DFT results

Compound  Space group  Case  Theory  V/N [Å³ per atom]
rhombohedral Ca4CdSn2  R-3m  pressurized to 4 GPa  r²SCAN  28.6